Ni2SbAs(11-20) surface (space group No. 187) (5.6 Å film) was studied in LDA (remark: doubtful), where its N(E) within ~0.2 eV of E_F equals 0.729 states/eV per atom.
corundum-type titanium sesquioxide(0001) surface (space group No. 167) (4.7 Å film) was studied in r²SCAN, where its N(E) within ~0.2 eV of E_F equals 0.656 states/eV per atom.
Within PBEsol, 4H hexagonal elemental silver(10-10) surface (10.2 Å film) (remark: doubtful) is found to have a N(E) within ~0.2 eV of E_F of 0.331 states/eV per atom.
Within PBE, orthorhombic Ag3Sn(100) surface (11.9 Å film) is found to have a N(E) within ~0.2 eV of E_F of 0.285 states/eV per atom.